Calculated properties

[r²SCAN shifted to the HSE06 gap] tetragonal ReAlSi [#129]: static refractive index n(0) = 3.95, high-frequency dielectric constant ε∞ = 15.6, index of refraction at 589 nm = 4.41, long-wavelength birefringence = 0.237, birefringence Δn at 589 nm = 0.561, E_onset (direct absorption, α = 1/μm) = 1.66 eV
[r²SCAN] cubic Dy4MgRh [#216]: mean atoms-in-molecules (AIM) charge on Dy = 0.78 e, mean atoms-in-molecules (AIM) charge on Rh = -2.40 e
[r²SCAN+U] trigonal Li2UF6 [#162]: Li–F nearest-neighbor distance = 2.00 Å, U–F nearest-neighbor distance = 2.20 Å
[r²SCAN+rVV10] Ba2GaBiP [P21/m]: reflectivity (450 nm) = 36 %, reflectivity (550 nm) = 30 %, reflectivity (633 nm) = 29 %, reflectivity (650 nm) = 30 %